We ran DFT-r2SCAN on the (101) surface of NiRuSc (Imma) (spin-restricted) and found that its specific surface energy is 2.17 J m⁻².